Simulation summary

Calculations on NiCp2 adsorbed on bare Rh(111) (coverage 1.01 per nm², intact) with r2SCAN+rVV10 (remark: partly dissociated, with a bond stretched by over 18%) yield a Q_Bader(adsorbate), net of -0.29 e and an absolute net spin population of the adsorbate from Hirshfeld analysis of 0.85 Bohr magnetons.
Calculations on Al(CH₃)₃ on I-precovered Mo(321) (5.4 I/nm²) (surface cell area 1.11 nm²) with rev-vdW-DF2 (remark: the layer rearranges into a higher form than its reference, and a lower one may exist; an adsorbed state may be short-lived) yield an adsorbate net charge from Bader charge analysis of -0.12 e, a Δφ on adsorption of -0.18 eV and a harmonic ν_max of the adsorbate of 3023 cm-1.
Calculations on AlMe2(OiPr) adsorbed on Si(111), with one Cl on each top Si atom (coverage 0.87 per nm², intact) with r2SCAN+rVV10 (remark: at best metastable, as a reacted form is lower in r2SCAN+rVV10) yield a Q_Bader(adsorbate), net of 0.02 e and a shift in the local vacuum level above the surface upon adsorption of 0.05 eV.
With rev-vdW-DF2, we obtain for Si₂Cl₆ on TaSi₂(10-12) with Si termination and an F precoverage of 15.7 per nm² (surface cell area 1.53 nm²) (remark: the surface itself rearranges; the layer rearranges into a lower form than its reference; the layer has a lower arrangement that the search missed; the search may have missed a lower arrangement of the layer; may include a further rebuilding of the surface) an adsorbate net charge from Bader charge analysis of 0.04 e, a Δφ on adsorption of -0.07 eV and a harmonic ν_max of the adsorbate of 595 cm-1.
Calculations on InMe3 adsorbed on GaAs(100)-(2×2), ending in As-S pairs (coverage 0.78 × 10¹⁴ cm⁻², molecular state) with r2SCAN+rVV10 (remark: at best metastable, as a reacted form is lower in r2SCAN+rVV10) yield a Q_Bader(adsorbate), net of -0.08 e and a shift in the local vacuum level above the surface upon adsorption of 0.06 eV.
With rev-vdW-DF2, we obtain for NO adsorbed on Ru(0001) precovered with 1.3 dmbd per nm² (1.59 nm² cell, dmbd: 2,3-dimethylbutadiene) an adsorbate net charge from Bader charge analysis of -0.76 e, a Δφ on adsorption of 0.18 eV and a harmonic ν_max of the adsorbate of 1333 cm-1.
With rev-vdW-DF2, we obtain for Ir(C2H4)2Cp adsorbed on Ir(211) precovered with 7.7 NH per nm² (1.82 nm² cell) an adsorbate net charge from Bader charge analysis of -0.48 e, a Δφ on adsorption of 0.11 eV and a harmonic ν_max of the adsorbate of 3139 cm-1.
With rev-vdW-DF2, we obtain for SiH₂Cl₂_ad on the Si termination of tetragonal WSi₂(112) already bearing F adatoms at an areal density of 14.5 nm⁻² (surface cell area 1.24 nm²) (remark: the surface itself rearranges; the layer rearranges into a lower form than its reference; the layer has a lower arrangement that the search missed; may include a further rebuilding of the surface) an adsorbate net charge from Bader charge analysis of 0.04 e, a Δφ on adsorption of -0.22 eV and a harmonic ν_max of the adsorbate of 2238 cm-1.
With rev-vdW-DF2, we obtain for SiH₃N(CH₃)₂* on Si-terminated PtSi(011) (b < a < c) at a preadsorbed Si coverage of 15.8 nm⁻² (surface cell area 1.58 nm²) (remark: the surface itself rearranges; the search may have missed a lower arrangement of the layer) an adsorbate net charge from Bader charge analysis of -0.02 e, a Δφ on adsorption of -0.95 eV and a harmonic ν_max of the adsorbate of 3034 cm-1.
Calculations on SiH₃Cl on NbSi₂(10-12) with Si termination and an Nb precoverage of 16.9 per nm² (surface cell area 1.53 nm²) with rev-vdW-DF2 (remark: an adsorbed state may be short-lived; it may split as it lands; the layer has a lower arrangement that the search missed; the layer is metastable) yield an adsorbate net charge from Bader charge analysis of -1.03 e, a Δφ on adsorption of 0.41 eV and a harmonic ν_max of the adsorbate of 1434 cm-1.
Calculations on cyclo[C(CH₃)(NCH₃)N(CH₃)Si] adsorbed on Ni/Si-terminated NiSi(010) (axes b < a < c) with rev-vdW-DF2 (remark: a bond is so stretched that an adsorbate may be little more than its pieces; some starts fell apart, so it may be short-lived) yield an adsorbate net charge from Bader charge analysis of -0.90 e, an adsorption-induced work function change at a coverage of one adsorbate per 1.16 nm² of -0.82 eV and a harmonic ν_max of the adsorbate of 3019 cm-1.